Within GGA-PBE, ordered SnS₀.₅Se₀.₅(11-20) (R-3m) (4.2 Å thick layer) is found to have a mean nearest-neighbour distance of 2.681 Å, a slab thickness d between the centres of the outermost atoms of 2.088 Å and a minimum atomic pair distance r_min of 2.646 Å.
A 2D sheet of ordered In₀.₅Ga₀.₅Se (R3m) (1-layer slab) was studied in PBE+D3(BJ), where its mean nearest-neighbour distance equals 2.572 Å, its thickness between the outermost atoms equals 5.130 Å and its cell parameter a equals 3.888 Å.
Within GGA-PBE, rock-salt LiCl(001) (Fm-3m) (15.4 Å thick layer) (remark: doubtful) is found to have a mean nearest-neighbour distance of 2.528 Å.
Within GGA-PBE, PbSiC₂(11-20) (P6₃mc) (8.5 Å thick layer) is found to have a mean nearest-neighbour distance of 1.951 Å, a slab thickness d between the centres of the outermost atoms of 8.022 Å and a minimum atomic pair distance r_min of 1.772 Å.
Within GGA-PBEsol, Li₉Al₄(001) (C2/m) (10.3 Å thick layer) is found to have a mean nearest-neighbour distance of 2.698 Å, a slab thickness d between the centres of the outermost atoms of 10.09 Å and a minimum atomic pair distance r_min of 2.652 Å.
The (010) surface of B4N3P (Cm) (5.2 Å film) was studied in GGA-PBEsol, where its mean nearest-neighbour distance equals 1.512 Å, its slab thickness d between the centres of the outermost atoms equals 4.529 Å and its minimum atomic pair distance r_min equals 1.426 Å.
Within GGA-PBEsol, Cd₃SeTe₂(100) (I-4m2) (9.0 Å thick layer) is found to have a mean nearest-neighbour distance of 2.680 Å, a slab thickness d between the centres of the outermost atoms of 7.289 Å and a minimum atomic pair distance r_min of 2.580 Å.
Within GGA-PBE, Co(001) (Fd-3m) (4.3 Å thick layer) is found to have a mean nearest-neighbour distance of 2.288 Å, a slab thickness d between the centres of the outermost atoms of 3.232 Å and a minimum atomic pair distance r_min of 2.205 Å.
Within GGA-PBEsol, marcasite-type RuSb₂(010) (6.7 Å thick layer) is found to have a mean nearest-neighbour distance of 2.556 Å, a slab thickness d between the centres of the outermost atoms of 5.301 Å and a minimum atomic pair distance r_min of 2.522 Å.
Within GGA-PBEsol, the (110) surface of B2 NiMn (Pm-3m) (8.1 Å film) is found to have a mean nearest-neighbour distance of 2.436 Å, a slab thickness d between the centres of the outermost atoms of 6.222 Å and a minimum atomic pair distance r_min of 2.378 Å.
Within GGA-PBEsol, LaRu₂P₂(101) (I4/mmm) (11.3 Å thick layer) is found to have a mean nearest-neighbour distance of 2.456 Å, a slab thickness d between the centres of the outermost atoms of 10.21 Å and a minimum atomic pair distance r_min of 2.238 Å.
Within GGA-PBE, beta1-NiZn(110) (11.5 Å thick layer) is found to have a mean nearest-neighbour distance of 2.493 Å, a slab thickness d between the centres of the outermost atoms of 9.795 Å and a minimum atomic pair distance r_min of 2.441 Å.
Within LDA, FeNiB₂(010) (Pmn2₁) (10.1 Å thick layer) (remark: doubtful) is found to have a mean nearest-neighbour distance of 1.927 Å, a slab thickness d between the centres of the outermost atoms of 8.973 Å and a minimum atomic pair distance r_min of 1.799 Å.
A thin film exposing the (001) face of HfO₂ (about 8 Å thick, with zirconium in place of the outermost hafnium) was studied in GGA-PBE, where its mean nearest-neighbour distance equals 2.018 Å, its thickness between the outermost atoms equals 6.386 Å and its distance from a substituent to the closest unsubstituted atom of the slab equals 1.975 Å.
The (101) surface of CsMn2P2 (I4/mmm) (10.9 Å film) was studied in GGA-PBEsol, where its mean nearest-neighbour distance equals 2.471 Å, its slab thickness d between the centres of the outermost atoms equals 9.633 Å and its minimum atomic pair distance r_min equals 2.189 Å.
SrCuFeO₃(010) (Amm2) (7.9 Å thick layer) was studied in GGA-PBEsol, where its mean nearest-neighbour distance equals 1.961 Å, its slab thickness d between the centres of the outermost atoms equals 6.174 Å and its minimum atomic pair distance r_min equals 1.823 Å.
Within GGA-PBEsol, ordered Cs₀.₅Rb₀.₅(010) (P2₁/m) (8.4 Å thick layer) is found to have a mean nearest-neighbour distance of 4.899 Å, a slab thickness d between the centres of the outermost atoms of 4.414 Å and a minimum atomic pair distance r_min of 4.800 Å.
The (010) surface of ZrTi2N3 (Immm) (8.7 Å film) was studied in GGA-PBEsol, where its mean nearest-neighbour distance equals 2.080 Å, its slab thickness d between the centres of the outermost atoms equals 6.584 Å and its minimum atomic pair distance r_min equals 2.015 Å.
Within GGA-PBEsol, Hf₃As₂S₃(10-10) (P-62m) (6.2 Å thick layer) is found to have a mean nearest-neighbour distance of 2.423 Å, a slab thickness d between the centres of the outermost atoms of 4.449 Å and a minimum atomic pair distance r_min of 2.237 Å.
Within GGA-PBE, VMoNi₄(110) (C2/m) (9.8 Å thick layer) is found to have a mean nearest-neighbour distance of 2.461 Å, a slab thickness d between the centres of the outermost atoms of 8.728 Å and a minimum atomic pair distance r_min of 2.393 Å.
Within GGA-PBEsol, ordered PbSe₀.₆Te₀.₄(110) (C2/m) (8.3 Å thick layer) is found to have a mean nearest-neighbour distance of 2.907 Å, a slab thickness d between the centres of the outermost atoms of 7.742 Å and a minimum atomic pair distance r_min of 2.770 Å.
Within GGA-PBE, the (100) surface of LaNiZnSi (Cmmm) (6.2 Å film) is found to have a mean nearest-neighbour distance of 2.559 Å, a slab thickness d between the centres of the outermost atoms of 4.532 Å and a minimum atomic pair distance r_min of 2.310 Å.
AlB2-type LuB₂(11-20) (9.6 Å thick layer) was studied in r²SCAN, where its mean nearest-neighbour distance equals 2.040 Å, its slab thickness d between the centres of the outermost atoms equals 8.424 Å and its minimum atomic pair distance r_min equals 1.651 Å.
Within GGA-PBEsol, scheelite-type ZrSiO₄(001) (10.5 Å thick layer) is found to have a mean nearest-neighbour distance of 1.734 Å, a slab thickness d between the centres of the outermost atoms of 9.543 Å and a minimum atomic pair distance r_min of 1.658 Å.
Within r²SCAN, La₃LuO₆(010) (Cm) (5.8 Å thick layer) (remark: doubtful: the cell's symmetry or starting geometry may have kept it from a lower structure) is found to have a mean nearest-neighbour distance of 2.232 Å, a slab thickness d between the centres of the outermost atoms of 4.456 Å and a minimum atomic pair distance r_min of 2.033 Å.
Within LDA, SrAgAs(11-20) (P6₃/mmc) (4.4 Å thick layer) is found to have a mean nearest-neighbour distance of 2.700 Å, a slab thickness d between the centres of the outermost atoms of 2.205 Å and a minimum atomic pair distance r_min of 2.521 Å.
The (110) surface of zinc-blende HgSe (F-43m) (10.9 Å film) was studied in GGA-PBEsol, where its mean nearest-neighbour distance equals 2.615 Å, its slab thickness d between the centres of the outermost atoms equals 9.069 Å and its minimum atomic pair distance r_min equals 2.596 Å.
Within GGA-PBE, the (10-10) surface of MnFeTe2 (P-3m1) (3.6 Å film) is found to have a mean nearest-neighbour distance of 2.668 Å, a slab thickness d between the centres of the outermost atoms of 2.426 Å and a minimum atomic pair distance r_min of 2.662 Å.
Within GGA-PBE, Au₃AgIn(11-20) (P3m1) (9.2 Å thick layer) is found to have a mean nearest-neighbour distance of 2.792 Å, a slab thickness d between the centres of the outermost atoms of 6.960 Å and a minimum atomic pair distance r_min of 2.750 Å.
Within GGA-PBE, the (11-20) surface of In2AlP2As (P3m1) (4.2 Å film) is found to have a mean nearest-neighbour distance of 2.439 Å, a slab thickness d between the centres of the outermost atoms of 2.619 Å and a minimum atomic pair distance r_min of 2.341 Å.
Within rVV10, a sheet of BN (P-6m2) (2 layers) is found to have a mean nearest-neighbour distance of 1.453 Å, a thickness between the outermost atoms of 3.357 Å and an average interlayer distance d of 3.356 Å.
1H-CaAlSi(11-20) (10.5 Å thick layer) was studied in GGA-PBEsol, where its mean nearest-neighbour distance equals 2.678 Å, its slab thickness d between the centres of the outermost atoms equals 8.778 Å and its minimum atomic pair distance r_min equals 2.410 Å.